Simulation summary

| Crystal | Symmetry | Theory | Remark | Mixing enthalpy with respect to P63/mmc GaS and P63/mmc InS [meV atom⁻¹] |
|---|---|---|---|---|
| InGa3S4 | Cm | LDA | doubtful: it includes the strain energy of another functional's geometry | 18.71 |